compound  space group  case  method  remark  vacuum work function [eV]
Sn₂TaS₄Se₂  Cm  freestanding sheet, 2-layer stack  vdW-DF-cx  doubtful  5.55